{"compound": "BaSr2O3", "space_group": "No. 71", "system": "vacancy on the Sr sublattice", "method": "r2SCAN with HSE06 band edges", "remark": "further charges may be stable", "ZPL (e⁻ capture at q = -1) [eV]": 3.04, "d_FC (electron capture, initial charge state -1) [eV]": 0.79, "avg. phonon energy (e⁻ capture at q = -1) [meV]": 36, "Huang–Rhys factor (lower bound) for electron capture in the -1 charge state": 21.9, "classical energy barrier to non-radiative electron capture by the defect in charge state -1 [eV]": 1.59, "PL peak position for radiative electron capture by the -1 charge state [eV]": 2.24}
{"compound": "Ba2P2S6", "space_group": "No. 14", "system": "vacancy on the S sublattice, crystallographic site 4e, x/a = 0.31, y/b = 0.53, z/c = 0.25", "method": "hybrid DFT (HSE06)", "trap level E_t − E_v (+2/+1) [eV]": 0.33, "trap depth E_c − E_t (+2/+1) [eV]": 3.96, "trap level E_t − E_v (+1/0) [eV]": 0.78, "donor ionization energy (+1/0) [eV]": 3.52}
{"compound": "ordered In0.5Al0.5P", "space_group": "No. 122", "system": "neutral vacancy on the In sublattice, indium-rich environment", "method": "DFT (r2SCAN)", "E_f (unrelaxed) [eV]": 4.88, "change in net magnetisation [Bohr magnetons]": 3}
{"compound": "Er4Pt9Al24", "space_group": "No. 2", "system": "(001) surface, 3 Al termination above 3 Pt", "method": "DFT (r2SCAN)", "E_surf [J/m^2]": 1.40}
{"compound": "PtxMo1−xSe2 (x = 0.65)", "space_group": "No. 164", "system": "configurationally random alloy", "method": "r2SCAN+rVV10", "formation energy from the elements [eV atom⁻¹]": -0.43}
{"compound": "Au2AgAl", "space_group": "P4/mmm", "system": "(001) surface, ending in Ag over Au", "method": "DFT (r2SCAN)", "vacuum work function [eV]": 4.06}
{"compound": "Ir2Al5", "space_group": "No. 194", "system": "(0001) surface, Al termination above 3 Al", "method": "DFT (r2SCAN)", "vacuum work function [eV]": 4.09}
{"compound": "KGaH4", "space_group": "No. 62", "system": "Li in an interstitial position, in equilibrium with the competing phases the host would decompose into", "method": "r2SCAN with HSE06 band edges", "remark": "further charges may be stable", "defect formation energy at mid-gap [eV]": 0.20}
{"compound": "Cu2TiS4", "space_group": "No. 74", "system": "(001) surface, Cu termination above 2 S", "method": "DFT (r2SCAN)", "vacuum work function [eV]": 5.79}
{"compound": "AlN", "space_group": "P42/mnm", "system": "Si on N's site, in the growth that favours it most", "method": "r2SCAN with HSE06 band edges", "remark": "further charges may be stable", "defect formation energy at mid-gap [eV]": 5.89}
{"compound": "GaSe1−xSx (x = 0.104)", "space_group": "No. 194", "system": "configurationally random alloy", "method": "hybrid DFT (HSE06)", "E_c(M) − E_VBM [eV]": 1.99, "K-valley conduction band energy relative to the VBM [eV]": 2.18}
{"compound": "K4Mo2O6S2·3H2O", "space_group": "No. 15", "system": "(110) surface, H termination above O, from the bulk band edges", "method": "DFT (r2SCAN)", "E_vac − E_VBM [eV]": 6.06}
{"compound": "alpha-ZrSi", "space_group": "No. 62", "system": "(100) surface, Zr termination above Si", "method": "DFT (r2SCAN)", "E_surf [J/m^2]": 2.46}
{"compound": "MgHgSn2As4", "space_group": "I-4", "system": "Sn vacancy, site 2d at 0 0.5 0.75, in the growth that favours it most", "method": "r2SCAN+rVV10 with HSE06 band edges", "defect formation energy at mid-gap [eV]": 1.62}
{"compound": "HgCd2Te3", "space_group": "No. 36", "system": "substitutional Li on the Cd site", "method": "hybrid DFT (HSE06)", "acceptor ionization energy (0/-1) [eV]": 0.04, "trap depth E_c − E_t (0/-1) [eV]": 1.02}
{"compound": "CsOH·2H2O", "space_group": "No. 29", "system": "Li in an interstitial position", "method": "DD-RSH-CAM", "remark": "further charges may be stable", "trap level E_t − E_v (+1/0) [eV]": 8.33, "donor ionization energy (+1/0) [eV]": 1.09}
{"compound": "HgCdTe2", "space_group": "Pmn21", "system": "Li on Cd's site", "method": "r2SCAN+rVV10 with HSE06 band edges", "acceptor ionization energy (0/-1) [eV]": 0.04, "trap depth E_c − E_t (0/-1) [eV]": 0.68}
{"compound": "UCu2Ge2", "space_group": "No. 139", "system": "(103) surface, Cu termination above Ge", "method": "DFT (r2SCAN)", "magnetization integrated within the sphere around each topmost U atom [Bohr magnetons]": 2.46}
{"compound": "MgO", "space_group": "No. 225", "system": "complex of substitutional F on the O site and substitutional Al on the Mg site", "method": "DFT (r2SCAN)", "metastable trap level E_t − E_v (+2/+1) [eV]": 5.22, "metastable trap level E_t − E_v (+1/0) [eV]": 5.17}
{"compound": "BaSi6N8", "space_group": "Imm2", "system": "Si vacancy, site 4d at 0 0.37 0.48", "method": "r2SCAN with HSE06 band edges", "ZPL (e⁻ capture at q = -1) [eV]": 2.59, "d_FC (electron capture, initial charge state -1) [eV]": 0.75, "avg. phonon energy (e⁻ capture at q = -1) [meV]": 89, "Huang–Rhys factor (lower bound) for electron capture in the -1 charge state": 8.4, "classical energy barrier to non-radiative electron capture by the defect in charge state -1 [eV]": 1.13, "PL peak position for radiative electron capture by the -1 charge state [eV]": 1.84}
{"compound": "KBi2CuS4", "space_group": "Cmc21", "system": "Tb on Bi's site, site 4a at 0 0.35 0.21, in the growth that favours it most", "method": "r2SCAN with HSE06 band edges", "defect formation energy ΔH_D,q (q = +2, E_F = E_V) [eV]": 0.90, "defect formation energy ΔH_D,q (q = +1, E_F = E_V) [eV]": 0.12, "defect formation energy ΔH_D,q (q = 0, E_F = E_V) [eV]": 0.22}
{"compound": "Ba4GaO", "space_group": "No. 11", "system": "(101) surface, Ba termination above Ba and Ga", "method": "DFT (r2SCAN)", "vacuum work function [eV]": 2.21}
{"compound": "Ba2GeS4", "space_group": "No. 62", "system": "(001) surface, Ba termination above 2 S", "method": "r2SCAN+rVV10", "E_surf [J/m^2]": 0.36}
{"compound": "ZnRhF5", "space_group": "No. 15", "system": "antisite Zn on the Rh sublattice, optimal growth conditions for forming the defect", "method": "r2SCAN with HSE06 band edges", "remark": "further charges may be stable", "defect formation energy at mid-gap [eV]": -0.56}